Within HSE06@PBE, cristobalite-type boron phosphate (I-4) ((001) biaxial strain, ε = -1%) is found to have a calculated band gap of 9.30 eV. Within HSE03, Mg2SSe (P3m1) is found to have a calculated band gap of 3.54 eV. Within DFT (LDA), monoclinic Zn2SSe (Cm) (sheared by +1.8% between the [001] and [010] axes) is found to have a calculated band gap of 1.77 eV. rhombohedral MnSnTi2O6 (R3) was studied in PET-OMat-S (machine-learned potential), where its lowest optical phonon at the zone centre (negative if imaginary) equals 86.93 cm⁻¹.